Simulation summary

r²SCAN run on Ca2Zn2Te (P-6m2), no spin finished: enthalpy of formation = -0.83 eV/atom
r²SCAN run on (213̄0) YMgAu surface (No. 189) finished: surface energy γ = 1.18 J m⁻²
HSE06 run on CsK(ClO4)2 (P21/m) finished: theoretical smallest direct gap = 7.73 eV
r²SCAN run on Ta₄Co₄Si₇ (No. 139) finished: shear modulus = 141 GPa, Young's modulus = 354 GPa
the study of doping limits (r2SCAN, against HSE06's band edges) run on alpha-praseodymium metaborate finished: n-type doping limit (E_CBM − EF) = 2.25 eV, p-type doping limit above the VBM = 1.20 eV
r2SCAN+rVV10 run on wurtzite cadmium monosulfide (No. 186) finished: theoretical density = 4.79 g/cc, energy relative to competing phases = -395 meV/atom, cohesive energy = 2.99 eV/atom [observed: density = 4.8 g/cm³ (greenockite, specific gravity of mineral), cohesive energy = 128 kcal/mol, or 2.78 eV per atom]
DD-r2SCANH with spin-orbit coupling run on BaCdSe₂ (No. 62) finished: DD-r²SCANH Eg(min. direct) − Eg(fundamental) = 0.00 eV
r²SCAN run on HfGeO4 (I41/amd) finished: shear modulus = 96 GPa, Young's modulus = 251 GPa
the study of a defect (r2SCAN, against HSE06's band edges, with one trapped carrier's self-interaction removed) run on MgZn3S4 (P-43m), Na on Zn's site finished: defect formation energy at mid-gap under the most favorable growth conditions = 0.43 eV
r²SCAN run on ZrNbN₂ (No. 194) finished: magnetization M = 0.00 μ_B/atom
r²SCAN run on LiZn₄Hf₄N₈ (No. 156), nonmagnetic calculation finished: theoretical density = 9.18 g/cc, cohesive energy = 5.26 eV/atom, DOS(EF) = 0.321 per eV per atom
the study of doping limits (r2SCAN, against HSE06's band edges) run on CdInAlO₄ (No. 63) finished: n-type doping limit (E_CBM − EF) = -0.36 eV, p-type doping limit above the VBM = 1.38 eV
DD-r2SCANH with spin-orbit coupling run on NaCuIn₂Te₄ (No. 82) finished: theoretical band gap Eg = 1.19 eV
r2SCAN+rVV10 run on (025) K₄BaI₆ surface (No. 63) (remark: may be polar) finished: surface energy γ = 0.28 J m⁻²
r2SCAN+rVV10 run on Au3Sn4 (R-3m) finished: theoretical density = 10.72 g/cc, energy relative to competing phases = 23 meV/atom, cohesive energy = 3.72 eV/atom, DOS(EF) = 0.34 per eV per atom
r2SCAN+U+rVV10 run on Na₂Ni₃O₅ (No. 12) finished: enthalpy of formation = -1.30 eV/atom
r²SCAN run on Ru2FeSn (Fm-3m) finished: magnetization M = 1.09 μ_B/atom [observed: saturation moment per atom = 0.825 μB (Heusler, 77 K, in a field of 7 kOe)]
r²SCAN run on CoTe7Se8O32 (P1) finished: bulk elastic modulus = 33 GPa
r²SCAN run on Ga16MoTe7Se32 (I4/m), (101) surface finished: surface energy γ = 0.34 J m⁻²
r2SCAN+rVV10 run on (001) BaAg₆Sn₂ surface (No. 123) finished: electron work function = 2.35 eV
optB86b-vdW run on SrSn₂O₃ (No. 54) finished: enthalpy of formation = -1.97 eV/atom
r²SCAN run on Y3Si4 (Cmcm) finished: bulk elastic modulus = 79 GPa
r²SCAN run on (103) CaZr₂Ir₂ surface (No. 139) finished: electron work function = 3.16 eV
r²SCAN run on SrSc₄O₆ (No. 63) finished: enthalpy of formation = -3.43 eV/atom